Computed values

With PBEsol, we obtain for Hf3NbC2Si2 (P3m1) a density of states within about 0.2 eV of the Fermi level of 0.448 states/eV per atom.

With LDA, we obtain for RbNaOsO4 (I-4) a theoretical band gap of 1.0 eV.

With r2SCAN+D3(BJ), we obtain for Sc3AuO6 (P-1) (remark: doubtful: it includes the strain energy of another functional's geometry) an energy of formation of -3.0 eV/atom.

Calculations on MgPd2Ag (C2/m) with PBEsol yield a density of states within about 0.4 eV of the Fermi level of 0.361 states/eV per atom.

With SevenNet-l3i5+D3(BJ) (machine-learned potential), we obtain for La2CCl2 (P-3m1) a volume of 25 Å³/atom.

With r2SCAN, we obtain for SrMgPt2Si2 (P-3m1) a density of states within about 0.2 eV of the Fermi level of 0.341 states/eV per atom, a Drude plasma energy (mean over directions) of 5.649 eV, a Drude plasma energy (in the basal plane) of 6.822 eV, a Drude plasma energy (along c) of 1.629 eV, a resistivity times mean free path, ρλ (mean over directions) of 13.51 10⁻¹⁶ Ω m² and a resistivity times mean free path, ρλ (in the basal plane) of 9.453 10⁻¹⁶ Ω m².

Calculations on Cd4Pt2InAl (P-6m2) with r2SCAN+SOC yield a theoretical band gap of 0.0 eV.

Calculations on C49 ZrSi2 (-1.5% uniaxial strain parallel to [100]) with PET-OMat-S (machine-learned potential) (remark: without LO-TO splitting) yield a top optical phonon of 428 cm-1.

With r2SCAN, we obtain for Zn5S2Se2Te (Imm2) (remark: without LO-TO splitting) a top optical phonon of 308 cm-1.

Calculations on CdZn7Se2Te6 (Pmm2) (+1.6% isotropic strain within the (010) plane) with PBEsol (remark: doubtful) yield a static permittivity of 12.

Calculations on Rb2AcYTe4 (P2/m) with SevenNet-l3i5 (machine-learned potential) yield an energy of formation of -1.4 eV/atom.

Calculations on PbCdBr2I2 (C2/m) with PET-OMat-S+D3(BJ) (machine-learned potential) yield an energy of formation of -1.0 eV/atom.

With r2SCAN, we obtain for MgGeP2 (I-42d) (+2% biaxial strain in the (100) plane, other dimensions held) an energy relative to the unstrained cell of 8.322 meV/atom and a mean in-plane stress, positive in tension of 2.900 GPa.

With HSE06, we obtain for TiTa3Si2 (Fmm2) a density of states within about 0.2 eV of the Fermi level of 0.462 states/eV per atom.

Calculations on Ti3Co2IrAl6 (Cmmm) with HSE06 yield a bulk modulus of 153 GPa.

Calculations on LuSb2O4Cl (P4/mmm) with r2SCAN yield a theoretical smallest direct gap of 1.820 eV.

Calculations on BaHgAsH (P4/nmm) (-1.5% isotropic strain within the (001) plane) with PBEsol yield a density of states within about 0.2 eV of the Fermi level of 0.104 states/eV per atom, an energy relative to the unstrained cell of 1.052 meV/atom and a mean in-plane stress, positive in tension of -0.645 GPa.

Calculations on CdZn5Se2Te4 (P3m1) with r2SCAN yield a hole mass (harmonic mean over directions) of 0.273 m_e.

Calculations on Be4Se3O (P-43m) (-2% uniaxial strain parallel to [110]) with N12 yield a static permittivity of 8.

With PBEsol, we obtain for Rb2GeAs2 (Ibam) (remark: doubtful) a mean electron mass of 0.16 m_e.

Calculations on TiTa3 (P4/mmm) with N12-SX yield a density of states within about 0.2 eV of the Fermi level of 1.148 states/eV per atom and a mean Fermi velocity of 5.600 10⁵ m/s.

Calculations on zircon-type YAsO4 (I41/amd) with evGW0@r2SCAN yield a theoretical band gap of 7.2 eV.

With PET-OMat-S (machine-learned potential), we obtain for LiMoCl6 (R-3) (remark: without LO-TO splitting) a top optical phonon of 345 cm-1.

With HSE06, we obtain for SrCaZnAs2 (Cmc21) (-0.8% biaxial strain in the (100) plane) a theoretical band gap of 1.3 eV.

With r2SCAN, we obtain for ZnSnO3 (C2/m) a mean electron mass of 0.25 m_e.

Calculations on ordered Sn0.25Ge0.375Si0.375 (Cmm2) with HSE06 yield a lowest optical phonon at the zone centre (negative if imaginary) of 69.74 cm⁻¹.

Calculations on ScAlGe (I4/mmm) with r2SCAN yield a phonon-limited resistivity at 300 K of 24 μΩ cm.

Calculations on AgCdAlSe3 (Cm) with r2SCAN yield a mean electron mass of 0.13 m_e.

With MS2, we obtain for CdSc2O4 (P-42m) a hole mass (harmonic mean over directions) of 1.894 m_e.

With LDA, we obtain for KBaSrO6I (R3) (remark: doubtful: it includes the strain energy of another functional's geometry) an energy of formation of -2.1 eV/atom.

With r2SCAN, we obtain for LuIn6GaN8 (P3m1) a lowest optical phonon at the zone centre (negative if imaginary) of 35.35 cm⁻¹, a mean lattice thermal conductivity at 300 K of 41.17 W/(m K), a lattice thermal conductivity across the c axis at 300 K of 49.16 W/(m K), a lattice thermal conductivity along the c axis at 300 K of 25.19 W/(m K) and a mean lattice thermal conductivity at 300 K with a single isotope of each element of 41.60 W/(m K).

Calculations on InAu2Sb (Pm) (-0.75% uniaxial strain parallel to [010]) with PBEsol yield a theoretical band gap of 0.0 eV.